Calculated properties

Within r2SCAN, a bismuth dopant on a zinc site in zinc(II) oxide (in its lowest form at each charge) (remark: not checked against measurements) is found to have a relaxation volume in charge state +3 with the Fermi level at the valence band maximum of 23.7 Å3, a relaxation volume in charge state +3 with the Fermi level at the conduction band minimum of 28.7 Å3, a slope of defect formation energy vs. (001) biaxial tensile strain, charge state +3, Fermi level at VBM of -310 meV/% and a dE_f/dε (uniaxial stress ∥ [100], tensile ε > 0, q = +3, EF = E_VBM) of -82 meV/%.

Within r2SCAN, interstitial oxygen diffusion in iridium monosilicide [Pnma] (at the highest saddle for diffusion in three dimensions, O next to 1 Si and 1 Ir, host Si displaced off the lattice sites) (remark: rough, from a coarse k-mesh) is found to have an Ω_rel of 13.0 Å3.

Within r2SCAN, a phosphorus dopant on a nickel site in nickel disilicide [Fm-3m] (remark: the real crystal may never be dilute in its defects) is found to have a relaxation volume in a 192-site supercell of 10.4 Å3, a nearest defect atom–Si distance of 2.44 Å and a Bader charge of the P defect atom of -1.26 e.

F on O's site next to a vacancy of O in HfSiO4 [I41/amd] (in the lowest form on its migration path) was studied in PBEsol (remark: a rival form or path lies close; not checked against measurements), where its relaxation volume in charge state +1 with the Fermi level at the valence band maximum equals -3.0 Å3 and its relaxation volume in charge state +1 with the Fermi level at the conduction band minimum equals 0.6 Å3.

A rhodium dopant on a silicon site in molybdenum disilicide [I4/mmm] was studied in r2SCAN, where its relaxation volume in a 225-site supercell equals 5.3 Å3, its nearest defect atom–Si distance equals 2.46 Å, its Rh defect-atom offset from the site center, Δr equals 0.13 Å and its Bader charge of the Rh defect atom equals -0.84 e.

The hydrogen–vacancy complex (H_{i}–V_{B}) in zinc-blende boron nitride (in its lowest form at each charge) was studied in DD-r2SCAN (remark: not checked against measurements), where its relaxation volume of the defect with charge 0 equals 2.2 Å3, its slope of the defect formation energy versus biaxial strain in the (001) plane (tensile positive) for charge state 0 equals -89 meV/%, its lowest slope of formation energy vs. tensile strain among defect orientations, uniaxial stress along [110], charge 0 equals -63 meV/% and its dE_f/dε for uniaxial stress ∥ [110] (ε > 0 in tension, q = 0, max. over orientations) equals -27 meV/%.

Within r2SCAN, a sulfur interstitial defect in alpha-aluminum oxide [R-3c] (in the lowest form on its migration path) (remark: a rival form or path lies close; not checked against measurements) is found to have a relaxation volume in charge state +2 with the Fermi level at the valence band maximum of 20.6 Å3 and a relaxation volume in charge state +2 with the Fermi level at the conduction band minimum of 36.5 Å3.

A nickel dopant on an iridium site in IrAl [Pm-3m] was studied in r2SCAN (remark: it's magnetic in only some functionals), where its relaxation volume in a 216-site supercell equals -3.0 Å3, its nearest defect atom–Al distance equals 2.53 Å, its Bader charge of the Ni defect atom equals -1.07 e and its on-site magnetic moment of the Ni point defect, component along the net moment of the supercell equals 0.32 μ_B.

The hydrogen–vacancy complex (H_{i}–V_{O}) in alpha-quartz germania (in its lowest form at each charge) was studied in HSE06 (remark: not checked against measurements), where its relaxation volume in charge state +1 with the Fermi level at the valence band maximum equals -12.0 Å3, its relaxation volume in charge state +1 with the Fermi level at the conduction band minimum equals -3.0 Å3, its slope of defect formation energy vs. (001) biaxial tensile strain, charge state +1, Fermi level at VBM equals 49 meV/%, its lowest slope of formation energy vs. tensile strain among defect orientations, uniaxial stress along [100], charge +1, Fermi level at the valence band maximum equals -1 meV/% and its maximum strain derivative of the defect formation energy over orientations, uniaxial tension along [100], charge state +1, Fermi level at the VBM equals 34 meV/%.

Within DD-r2SCAN, C on O's site next to N on O's site in monoclinic HfO2 [P21/c] (in its lowest form at each charge) (remark: not checked against measurements) is found to have a relaxation volume in charge state +1 with the Fermi level at the valence band maximum of 1.3 Å3, a relaxation volume in charge state +1 with the Fermi level at the conduction band minimum of 2.6 Å3, a slope of defect formation energy vs. (001) biaxial tensile strain, charge state +1, Fermi level at VBM of 50 meV/% and a dE_f/dε (uniaxial stress ∥ [100], tensile ε > 0, q = +1, EF = E_VBM) of -12 meV/%.

Off-center P on Nb's site in NbSi2 [P6222] was studied in r2SCAN, where its relaxation volume in a 243-site supercell equals 2.2 Å3, its nearest defect atom–Si distance equals 2.30 Å, its P defect-atom offset from the site center, Δr equals 0.84 Å and its Bader charge of the P defect atom equals -1.04 e.

Within DD-r2SCAN, a vacancy of O in Si2N2O [Cmc21] (in its lowest form at each charge) (remark: not checked against measurements) is found to have a relaxation volume in charge state -1 with the Fermi level at the valence band maximum of -5.3 Å3 and a relaxation volume in charge state -1 with the Fermi level at the conduction band minimum of -15.4 Å3.